First-principles data

r2SCAN gives GaSbO4 in I41md an rms vibrational amplitude of gallium along a single axis at T = 298 K of 0.060 Å, an rms vibrational amplitude of antimony along a single axis at T = 298 K of 0.050 Å and an rms vibrational amplitude of oxygen along a single axis at T = 298 K of 0.069 Å.
r²SCAN+rVV10 predicts that Sr3EuCl8 in I4/mmm has an rms vibrational amplitude of strontium along a single axis at T = 298 K of 0.114 Å, an rms vibrational amplitude of europium along a single axis at T = 298 K of 0.115 Å and an rms vibrational amplitude of chlorine along a single axis at T = 298 K of 0.123 Å.
r²SCAN+rVV10 gives MnInAlTe4 in I-4 an rms vibrational amplitude of manganese along a single axis at T = 298 K of 0.132 Å, an rms vibrational amplitude of indium along a single axis at T = 298 K of 0.126 Å, an rms vibrational amplitude of aluminum along a single axis at T = 298 K of 0.126 Å and an rms vibrational amplitude of tellurium along a single axis at T = 298 K of 0.125 Å.
r2SCAN gives Chevrel-phase LaMo6S8 an rms vibrational amplitude of lanthanum along a single axis at T = 298 K of 0.112 Å, an rms vibrational amplitude of molybdenum along a single axis at T = 298 K of 0.065 Å and an rms vibrational amplitude of sulfur along a single axis at T = 298 K of 0.081 Å.
r2SCAN gives CaSO4 in P6422 an rms vibrational amplitude of calcium along a single axis at T = 298 K of 0.092 Å, an rms vibrational amplitude of sulfur along a single axis at T = 298 K of 0.087 Å and an rms vibrational amplitude of oxygen along a single axis at T = 298 K of 0.115 Å.
r²SCAN+rVV10 gives MgTe in R-3m an rms vibrational amplitude of magnesium along a single axis at T = 298 K of 0.144 Å and an rms vibrational amplitude of tellurium along a single axis at T = 298 K of 0.136 Å.
r²SCAN+rVV10 predicts that Sr4CaS5 in I4/mmm has an rms vibrational amplitude of strontium along a single axis at T = 298 K of 0.087 Å, an rms vibrational amplitude of calcium along a single axis at T = 298 K of 0.100 Å and an rms vibrational amplitude of sulfur along a single axis at T = 298 K of 0.091 Å.
r2SCAN predicts that Na3GaB4O9 in P21/m has an rms vibrational amplitude of sodium along a single axis at T = 298 K of 0.116 Å, an rms vibrational amplitude of gallium along a single axis at T = 298 K of 0.076 Å, an rms vibrational amplitude of boron along a single axis at T = 298 K of 0.081 Å and an rms vibrational amplitude of oxygen along a single axis at T = 298 K of 0.090 Å.
r²SCAN+rVV10 gives BaTe in Pm-3m an rms vibrational amplitude of barium along a single axis at T = 298 K of 0.137 Å and an rms vibrational amplitude of tellurium along a single axis at T = 298 K of 0.116 Å.
r2SCAN predicts that ZnAlAsS in R3m has an rms vibrational amplitude of zinc along a single axis at T = 298 K of 0.107 Å, an rms vibrational amplitude of aluminum along a single axis at T = 298 K of 0.090 Å, an rms vibrational amplitude of arsenic along a single axis at T = 298 K of 0.086 Å and an rms vibrational amplitude of sulfur along a single axis at T = 298 K of 0.089 Å.
r2SCAN predicts that Ag6MnGeS8 in F-43m has an rms vibrational amplitude of silver along a single axis at T = 298 K of 0.185 Å, an rms vibrational amplitude of manganese along a single axis at T = 298 K of 0.127 Å, an rms vibrational amplitude of germanium along a single axis at T = 298 K of 0.112 Å and an rms vibrational amplitude of sulfur along a single axis at T = 298 K of 0.141 Å.
r2SCAN predicts that CaRuO3 in Pnma has an rms vibrational amplitude of calcium along a single axis at T = 298 K of 0.080 Å, an rms vibrational amplitude of ruthenium along a single axis at T = 298 K of 0.051 Å and an rms vibrational amplitude of oxygen along a single axis at T = 298 K of 0.078 Å.
r2SCAN predicts that BaPdSi in P213 has an rms vibrational amplitude of barium along a single axis at T = 298 K of 0.101 Å, an rms vibrational amplitude of palladium along a single axis at T = 298 K of 0.093 Å and an rms vibrational amplitude of silicon along a single axis at T = 298 K of 0.096 Å.
r2SCAN predicts that BaSrPdF6 in Aea2 has an rms vibrational amplitude of barium along a single axis at T = 298 K of 0.097 Å, an rms vibrational amplitude of strontium along a single axis at T = 298 K of 0.096 Å, an rms vibrational amplitude of palladium along a single axis at T = 298 K of 0.095 Å and an rms vibrational amplitude of fluorine along a single axis at T = 298 K of 0.135 Å.
r2SCAN predicts that Hf3ZrO8 in P1 has an rms vibrational amplitude of hafnium along a single axis at T = 298 K of 0.053 Å, an rms vibrational amplitude of zirconium along a single axis at T = 298 K of 0.054 Å and an rms vibrational amplitude of oxygen along a single axis at T = 298 K of 0.069 Å.
r²SCAN+rVV10 predicts that Pd3As2S8 in P-3m1 has an rms vibrational amplitude of palladium along a single axis at T = 298 K of 0.113 Å, an rms vibrational amplitude of arsenic along a single axis at T = 298 K of 0.120 Å and an rms vibrational amplitude of sulfur along a single axis at T = 298 K of 0.137 Å.
r²SCAN+U gives CoCrO4 in Cmcm an rms vibrational amplitude of cobalt along a single axis at T = 298 K of 0.078 Å, an rms vibrational amplitude of chromium along a single axis at T = 298 K of 0.071 Å and an rms vibrational amplitude of oxygen along a single axis at T = 298 K of 0.093 Å.
r2SCAN predicts that Ag3AuS2 in I4132 has an rms vibrational amplitude of silver along a single axis at T = 298 K of 0.159 Å, an rms vibrational amplitude of gold along a single axis at T = 298 K of 0.139 Å and an rms vibrational amplitude of sulfur along a single axis at T = 298 K of 0.140 Å.
r2SCAN gives Na2MgSn in P63/mmc an rms vibrational amplitude of sodium along a single axis at T = 298 K of 0.157 Å, an rms vibrational amplitude of magnesium along a single axis at T = 298 K of 0.132 Å and an rms vibrational amplitude of tin along a single axis at T = 298 K of 0.110 Å.
r²SCAN+rVV10 gives CuGeO3 in C2/m an rms vibrational amplitude of copper along a single axis at T = 298 K of 0.082 Å, an rms vibrational amplitude of germanium along a single axis at T = 298 K of 0.075 Å and an rms vibrational amplitude of oxygen along a single axis at T = 298 K of 0.088 Å.
r2SCAN gives Nb14S5 in Pnma an rms vibrational amplitude of niobium along a single axis at T = 298 K of 0.061 Å and an rms vibrational amplitude of sulfur along a single axis at T = 298 K of 0.065 Å.
r²SCAN+U gives perovskite ErCrO3 an rms vibrational amplitude of erbium along a single axis at T = 298 K of 0.062 Å, an rms vibrational amplitude of chromium along a single axis at T = 298 K of 0.052 Å and an rms vibrational amplitude of oxygen along a single axis at T = 298 K of 0.070 Å.
r²SCAN+rVV10 predicts that Ni2P2Se3S3 in P1 has an rms vibrational amplitude of nickel along a single axis at T = 298 K of 0.100 Å, an rms vibrational amplitude of phosphorus along a single axis at T = 298 K of 0.087 Å, an rms vibrational amplitude of selenium along a single axis at T = 298 K of 0.096 Å and an rms vibrational amplitude of sulfur along a single axis at T = 298 K of 0.097 Å.
r2SCAN predicts that Zn3(AsO4)2 in P21/c has an rms vibrational amplitude of zinc along a single axis at T = 298 K of 0.101 Å, an rms vibrational amplitude of arsenic along a single axis at T = 298 K of 0.084 Å and an rms vibrational amplitude of oxygen along a single axis at T = 298 K of 0.109 Å.